DFT results

## Ba2 Cu2 O3(100) slab in C2/m, monoclinic, film 12.9 angstroms in thickness
DFT (r2SCAN) results
calculated band gap: 2.09 eV

## Sc2Pt3Al in R-3m, neutral Al-on-Pt antisite, 24-atom cell, from the pure elements
DFT (r2SCAN) results
defect formation energy: 0.63 eV

## Au1 Ca2 Pd1(010) slab in P21/m, monoclinic, film 8.9 angstroms in thickness
WC results
calculated band gap: 0.00 eV

## Au1 La1 S1 Sr1 Te2 in Cmcm, orthorhombic, Na at the Sr position, site fraction 1/6
r2SCAN+D3(BJ)-ATM results
remark: doubtful: the cells may differ in a second way, such as a distortion that only some of them made, so their differences needn't come from the stated change
calculated largest spacing between adjacent energy levels near the Fermi level: 1.137 eV
calculated highest occupied to lowest unoccupied eigenvalue gap: 0.000 eV